First-principles data

According to PBEsol+D3(BJ), Al₂Cd₂Se₅ (P3̄m1) has an average volume per atom of 23 Å3/atom.
At the r²SCAN level, O₃V (P6₃22) shows an average volume per atom of 11 Å3/atom.
According to GGA-PBEsol, Cd2HgZn2S5 (R3m) has an average volume per atom of 23 Å3/atom.
At the B1WC level, CdZn3STe3 (R3m) shows an average volume per atom of 27 Å3/atom.
At the GGA-PBEsol level, Fe3Al (Fm-3m) shows an average volume per atom of 11 Å3/atom.
According to GGA-PBEsol, Ca4Ga2Al (R-3m) has an average volume per atom of 27 Å3/atom.
According to r2SCAN-L, AsGa₂In₃P₄ (Imm2) (-1.5% biaxial strain in the (001) plane) has an average volume per atom of 24 Å3/atom.
At the GGA-PBEsol level, Al₂As₄BGa (P3m1) shows an average volume per atom of 20 Å3/atom.
According to r²SCAN, AlGa₂N₄Sc (Cmmm) (+2% biaxial strain in the (010) plane) has an average volume per atom of 10 Å3/atom.
According to HSE06, NaTl2TaO4 (Cm) has an average volume per atom of 20 Å3/atom.
According to HSE06, AlO₆Pb₂Ta (Fm3̄m) (at 3 GPa) has an average volume per atom of 12 Å3/atom.
At the PET-OMat-S (machine-learned potential) level, P₅Ta₃ (Cmcm) (remark: doubtful: this method may have relaxed the cell to another structure than the given one) shows an average volume per atom of 19 Å3/atom.
According to BEEF-vdW, Au₂In₈NiPd (I4/mmm) has an average volume per atom of 24 Å3/atom.
At the GGA-PBEsol level, Ba₂CdO₆Zn₃ (C2) shows an average volume per atom of 14 Å3/atom.
According to SOGGA, Ba₂BiO₆Os (R3̄) (+0.75% uniaxial strain along [1-100]) (remark: not the ground state) has an average volume per atom of 15 Å3/atom.
At the rVV10 level, I₆Na₂Pt (R3̄) shows an average volume per atom of 35 Å3/atom.